Computed values

compound  symmetry  method  colour CIELAB (L*)  colour CIELAB (a*)  colour CIELAB (b*)  colour CIELAB (C*)
ordered Hf$_{0.5}$Ti$_{2.5}$N$_2$  C2/m  r²SCAN  78  1  4  4
LaAuPb  P6$_3$/mmc  r²SCAN  76  -1  7  7
Sr$_3$In$_4$Sn$_4$  Immm  r²SCAN  81  3  -1  3
Ca$_4$Au$_3$Bi  I4/mmm  r²SCAN  84  -1  11  11
Sn3As4  C2/m  r2SCAN+rVV10  78  2  -1  3
Sr2Au6Al3  R-3c  r²SCAN  82  -2  7  7
Y8P3Te3S  R-3m  r2SCAN+rVV10  60  2  -1  2
Ag$_3$Ga  P$\bar{6}$m2  r²SCAN  93  1  10  10
La$_2$GaGe$_2$  C2/m  r²SCAN  75  -1  1  1
AgInGa$_4$  C2/m  r²SCAN  93  0.00  0.00  0.00
BaNi2Sb2  C2/m  r²SCAN  66  10  7  12
HfP$_2$  I4/mcm  r²SCAN  70  0.00  -4  4